Calculated properties

When In0.5Al0.5As/InAs0.375P0.625 on InP(001) is calculated with HSE06 + SOC, the barrier height for electrons going from In0.5Al0.5As to InAs0.375P0.625 is -0.403 eV, the barrier height for holes going from In0.5Al0.5As to InAs0.375P0.625 is -0.071 eV, the theoretical energy gap of In0.5Al0.5As is 1.429 eV and the theoretical energy gap of InAs0.375P0.625 is 0.956 eV.